DFT (PBEsol) run on MnP-type FeAs [Pnma], +1.5% biaxial strain in the (100) plane, other dimensions held finished: largest spin moment on one atom = 1.008 μB, energy relative to the unstrained cell = 6.354 meV/atom, mean in-plane stress, positive in tension = 5.177 GPa [experiment: unstrained FeAs (MnP type, Pnma): ordered moment = 0.5 μB (for Fe, double helix magnetic order)]
DFT (PBEsol) run on Cr2F3Cl3, atomically thin sheet, ΔL/L_0 = +2.4% along the in-plane direction orthogonal to a shortest lattice vector, other dimensions clamped finished: largest spin moment on one atom = 2.721 μB, energy relative to the unstrained cell = 2.536 meV/atom, uniaxial stress, positive in tension = 1.263 N/m